Calculated properties

According to r2SCAN+rVV10, selenium in Pbam (remark: doubtful: it includes the strain energy of another functional's geometry) has a ΔE relative to P3221 of 176.5 meV atom⁻¹.
According to r2SCAN, rock-salt mercury telluride in Fm3̄m (remark: doubtful: it includes the strain energy of another functional's geometry) has a ΔE relative to P3221 of 99.60 meV atom⁻¹.
At the MACE-MPA-0 (machine-learned potential) level, β-quartz silica shows a ΔE relative to P3221 of 3.31 meV atom⁻¹.
According to PET-OMat-S (machine-learned potential), rutile GeO2 in P42/mnm has a ΔE relative to P3221 of -0.05 meV atom⁻¹.
At the MACE-MPA-0 (machine-learned potential) level, tin dioxide in P6₂22 shows a ΔE relative to P3221 of 47.24 meV atom⁻¹.
According to PBE, mercury sulfide in P6₃/mmc (remark: doubtful: it includes the strain energy of another functional's geometry) has a ΔE relative to P3221 of 226.9 meV atom⁻¹.
At the PBEsol level, the aluminum bismuth oxide AlBiO₄ in P3₁21 shows a ΔE relative to P3221 of 0.00 meV atom⁻¹.